Calculated properties

Task: estimate the LAK on r²SCAN geometries result for a Zn atom (bonded to 4 O; 3.33 Å from the defect) at an O vacancy holding one H (charge -1; as H on metal; the missing O was bonded to 1 Ga and 2 Zn; nearest metals Ga at 1.5 Å, Zn at 1.5 Å, Zn at 1.9 Å, Zn at 3.1 Å and Zn at 3.2 Å) in amorphous Ga-Zn oxide (Ga:Zn = 1:5) (remark: such values missed their lab check; a learned potential made the glass; it may ionize in a larger cell; metals trap two of the electrons, and in HSE06 such forms are almost never as stable as charge +1).
Answer: ⁶⁷Zn C_Q -25.5 MHz

Task: estimate the r²SCAN result for an In atom (bonded to 5 O at 2.05 to 2.44 Å) in amorphous In-Ga-Zn oxide (In:Ga:Zn = 1:4:1) (defect-free, quenched sample 7) (remark: such values missed their lab check, which had only other elements; a learned potential made the glass).
Answer: ¹¹⁵In C_Q -292 MHz and η_Q 0.75

Task: estimate the rev-vdW-DF2 result for the reaction SiH3SiH* → SiH3* + SiH* on Ni/Si-terminated NiSi(010) (axes b < a < c) (remark: not checked against measurements; a pose with a barely broken bond is lower).
Answer: reaction energy for separately adsorbed reactants and products -0.07 eV

Task: estimate the RPBE on r²SCAN geometries result for Pd at the Si position in RhSi (Pnma, No. 62) (remark: not checked against measurements).
Answer: dissolution energy of Pd with elemental bulk Pd and Si as reference states 2.82 eV

Q: What does HSE06-D3(BJ)//r²SCAN+rVV10 give for the etch step HF(g) → F (on 1 Zn) + H (on 1 S), with the surface's Zn-S parted (HF splitting its H-F bond, starting over Zn and S) on clean zincblende ZnS(110) (surface area of 1.22 nm² per cell) (remark: not checked against measurements)?
A: The activation energy from the adsorbed state is 0.99 eV and the transition-state energy relative to the separated reactants is 0.44 eV.

Q: What does LAK on r²SCAN geometries give for a Zn atom (bonded to 5 O; to 4 O without the defect; 2.19 Å from the defect) at an O vacancy (charge +2; the missing O was bonded to 2 Ga and 1 Zn; nearest metals Ga at 1.4 Å, Zn at 2.2 Å, Ga at 2.5 Å, Zn at 2.7 Å and Zn at 2.8 Å) in a-In–Ga–Zn–O with cation ratio In:Ga:Zn = 2:1:3 (remark: such values missed their lab check; a learned potential made the glass; includes a lasting rearrangement of the glass)?
A: The ⁶⁷Zn C_Q is 11.1 MHz.

Task: estimate the r²SCAN+rVV10 result for one H2 molecule on free-standing graphene with a 16-atom hole (four rings, fused as in pyrene) whose 10 rim atoms are replaced by O (transition-state structure for through-plane transport).
Answer: max. harmonic vib. freq. of the guest (frozen host) 4415 cm^-1, harmonic wavenumber of the guest with the sheet held still (4th highest mode, negative if imaginary) -125 cm-1, harmonic wavenumber of the guest with the sheet held still (5th highest mode, negative if imaginary) -146 cm-1 and imaginary frequency ν_i of the reaction-coordinate mode (fixed membrane) 199 cm^-1

Task: estimate the RPBE//r²SCAN+rVV10 result for the reaction Ga-N-H* + BCl3 → Ga-N-BCl2* + HCl (next cycle's ligand exchange; following N-H* + GaMe3 → N-GaMe2* + CH4 and then N-GaMe2* + NH3 → N-GaMe(NH2)* + CH4 and then N-GaMe(NH2)* + NH3 → N-Ga(NH2)2* + CH4; the grafted Ga is bonded to one N and one NH2 of the surface) on β-Si₃N₄(0001) with respective NH₂ and NH surface densities of 6.0 and 6.0 nm⁻² (in-plane supercell area of 1.50 nm²) (remark: not checked against measurements).
Answer: energy change on reactant adsorption (adsorbed minus separated) -1.27 eV, ΔE from infinitely separated reactants to infinitely separated products -0.46 eV, E_rxn at the preferred site among those considered (non-interacting reactants to non-interacting products) -0.65 eV, E(adsorbed products before desorption) − E(separated reactants) -0.42 eV and ΔE for desorption of the volatile product -0.04 eV

Task: estimate the r²SCAN molecular dynamics result for the recoil ejection of O from the surface of O-modified Al(111) (4.8 O nm⁻² added to the bare surface) (one trajectory with 9.763 eV imparted along the outward normal to O lying 0.01 Å below the uppermost atom and held to the surface by 3 O-Al bonds, 0.83 nm² surface cell at 0 K).
Answer: net upward shift of the oxygen atom 5.07 fs into the trajectory 0.54 angstrom, net upward shift of the oxygen atom 10.79 fs into the trajectory 1.07 angstrom, net upward shift of the oxygen atom 16.62 fs into the trajectory 1.51 angstrom, net upward shift of the oxygen atom 25.4 fs into the trajectory 2.04 angstrom, net upward shift of the oxygen atom 36 fs into the trajectory 2.57 angstrom and net upward shift of the oxygen atom 46.19 fs into the trajectory 3.01 angstrom

Q: What does r²SCAN give for an O atom (bonded to 1 In, 1 Ga and 1 Zn; 2.97 Å from the defect) at an O vacancy holding one H (charge -1; as H on metal; the missing O was bonded to 2 In, 1 Ga and 1 Zn; nearest metals Ga at 2.1 Å, In at 2.2 Å, Zn at 2.2 Å, In at 2.4 Å and Zn at 3.2 Å) in a-In–Ga–Zn–O with cation ratio In:Ga:Zn = 1:3:2 (remark: not checked against measurements; a learned potential made the glass; it may ionize in a larger cell; metals trap two of the electrons, and in HSE06 such forms are almost never as stable as charge +1; without the cell's charged background, about 0.2 eV higher per unit of positive charge; with the core hole its sign may differ)?
A: The O 1s binding energy shift in the initial-state approximation, relative to the O mean in the pristine film is -0.43 eV and the initial-state contribution to the O 1s binding energy shift, referenced to the same atom with no defect present is 0.12 eV.

Q: What does r²SCAN+rVV10 give for the reaction Si-N + CH3OH → Si-OCH3 + H-N of one molecule with one Si-N bond in amorphous SiBCN network in which 8% of the atoms are hydrogen (simulation cell Si₂₈B₂₄N₅₄C₈H₁₀) (reactant complex, one representative bond of original length 1.78 Å between the attacked Si (bound to 4 N) and the leaving N (bound to 3 Si, at 111° and 122° to the bond)) (remark: the glass is a bond-switching model)?
A: The distance of the departing nitrogen atom from the attacked silicon atom is 1.82 angstrom, the distance from the molecule-derived O to the attacked Si site is 1.97 angstrom, the internuclear distance r from the transferred H to the O of the attacking molecule is 1.01 angstrom and the N(leaving)–H(transferred) distance is 2.68 angstrom.

Task: estimate the HSE06 on r²SCAN geometries result for an O atom (bonded to 2 Ga and 1 Zn at 1.83 to 1.95 Å) in a-In–Ga–Zn–O with cation ratio In:Ga:Zn = 1:3:6 (undefected host, quenched structure no. 5) (remark: such values missed their lab check; a learned potential made the glass).
Answer: C_Q(¹⁷O) 5.32 MHz

Q: What does r²SCAN+rVV10 give for a free-standing (001) film of 6 cation layers cut from tetragonal (P42/nmc) HfO2 (indexed on a 3.6 × 3.6 × 5.2 Å cell, with 2 NH3 taken up on each face per 25 Å² cell) (remark: not checked against measurements; the bare film is only metastable; it may have no barrier to the lower form; only metastable)?
A: The average adsorption energy E_ads per NH₃ molecule, referenced to the clean slab (negative if favourable) is -0.941 eV.

Q: What does r²SCAN-D4//ωB97X-D3(BJ) give for the gas-phase dissociative ionization e⁻ + PdCpH → PdCp + H⁺ + 2 e⁻ (remark: not checked against measurements; a structure keeps a stray imaginary mode)?
A: The E_th (thermochemical, 0 K) is 16.24 eV.

Q: What does DD-r²SCAN + one-dimensional multiphonon theory with HSE06 coupling give for Sc at the Ce position in ceria (CeO₂) (total magnetic moment 2 μB for q = +1 and 1 μB for q = 0) (remark: the same atoms are lower as another defect; the carrier changes its orbital on the way; from an extrapolated curve; other routes probably dominate; such values missed their lab check badly, and real capture can be far faster)?
A: The electron-capture cross section of the +1 charge state at room temperature, direct multiphonon process is 2.7e-20 cm².

Q: What does r²SCAN with HSE06 band edges give for Pd at the Ta position in Ta₃N₅ (Cmcm, No. 63) (Wyckoff position 4c, coordinated by 6 N at 2.08 Å on average, μ_Pd = -0.16 eV and μ_Ta = -1.68 eV referenced to the elemental phases) (remark: not checked against measurements)?
A: The formation energy E_f of the defect with charge +3 for a Fermi level at the top of the valence band is 2.42 eV, the formation energy E_f of the defect with charge +2 for a Fermi level at the top of the valence band is 3.68 eV, the formation energy E_f of the defect with charge +1 for a Fermi level at the top of the valence band is 5.33 eV and the formation energy E_f of the defect with charge -4 for a Fermi level at the top of the valence band is 12.68 eV.

Task: estimate the optB88-vdW//rev-vdW-DF2 result for AlCl₂F adsorbed on the (101̄1) facet of Ni₂Al₃ with Al as the terminating layer (remark: the same calculation in rev-vdW-DF2 missed its lab check on binding energies).
Answer: harmonic Gibbs free energy of adsorption at 10 Pa and 200 °C -1.37 eV, harmonic Gibbs free energy of adsorption at 10 Pa and 300 °C -1.11 eV and harmonic Gibbs free energy of adsorption at 10 Pa and 400 °C -0.86 eV

Task: estimate the HSE06-D3(BJ)//r²SCAN+rVV10 result for the etch reaction CuCl(s) + Hhfac(g) → Cu(hfac)(g) + HCl(g) of bulk CuCl (F-43m) (remark: only r2SCAN+rVV10 has a lab check's verdict).
Answer: overall ΔE per removed atom 2.66 eV

Task: estimate the r²SCAN result for interstitial O in the SiO₂/Si(111) interface region (2.9 Å inward from interface 1 in amorphous SiO₂, bonded to 1 O + 1 Si at q = 0 and to 2 Si at q = -2) (remark: one site in one model; includes a wider rearrangement of the stack; the same calculation in HSE06 missed its lab check).
Answer: Hubbard U of the defect level, U_eff, with q = -1 as the middle charge state -0.83 eV

Q: What does r²SCAN give for an O interstitial next to an O interstitial in zincblende SiGe (an ordered alloy, charge 0, Cs symmetry, local vibrational mode: the 4th highest of 7, mainly a stretch of Ge-O)?
A: The mode kinetic energy fraction on the second of the defect's two O atoms is 0.43, the fractional contribution to the mode kinetic energy from a Si neighbour 1.61 Å away from the O of the defect is 0.26, the fractional contribution to the mode kinetic energy from a Ge neighbour 1.83 Å away from the O of the defect is 0.17, the kinetic energy distribution (KED) fraction for one of the two O atoms in the defect is 0.07, the fractional contribution to the mode kinetic energy from a Ge neighbour 1.81 Å away from the O of the defect is 0.02 and the angle between ⟨100⟩ and the displacement of the other of the two O atoms in the defect is 1 degrees.

Task: estimate the PBEsol on HSE06 geometries result for an N dangling bond (backed by two Si) with Se in place of the N (charge -2; 3.7 Å into the amorphous Si3N4 from the interface; nearest its centre are Se at 0.0 Å, Si at 2.4 Å and Si at 2.4 Å) in a stack of Si₃N₄ with an overlayer of SiO₂ (remark: atoms' shifts narrowly missed their lab check; one small model of the interface; atoms move off their sites).
Answer: initial-state Si 2p BE shift due to the defect for the atom with the higher of 2 distinct values 3.8 Å from its center -1.04 eV and initial-state N 1s BE with the defect minus that without it, for one atom 3.8 Å from the defect center -0.83 eV

Task: estimate the G₀W₀@r²SCAN + r²SCAN relaxation energies result for a B interstitial in YAG (Y₃Al₅O₁₂) (Ia3̄d, No. 230) (remark: a lower state may be missing; a charge may not be stable; the carriers may be the host's own; the host's gap may be too narrow; not converged with the cell's size; not checked against measurements).
Answer: E(2-/3-) - E_VBM 6.62 eV

Q: What does optB86b-vdW on r²SCAN geometries give for Ga migration by the vacancy mechanism in Nb4N3 (I4/mmm) (on Nb's site, paired with a vacancy of Nb, rich limits set by the pure elements or spontaneous vacancies, ignoring other compounds) (remark: the same calculation in r2SCAN missed its lab check; diffusion in real samples may be far faster)?
A: The activation energy of diffusion with equilibrium vacancies, Nb-rich is 5.22 eV and the activation energy of diffusion with equilibrium vacancies, N-rich is 3.21 eV.

Task: estimate the HISS result for N-decorated O vacancy near the interface of amorphous HfO₂ on amorphous In₃GaZn₂O₈ (d_int = 0.5 Å (in a-In₃GaZn₂O₈, from interface #2)) (remark: one site in one model; shallow levels aren't counted; the defect moves or rebonds away from this site; includes a wider rearrangement of the stack; a more oxidized form may be more stable).
Answer: q(E_F = E_VBM), a-In₃GaZn₂O₈ 5 e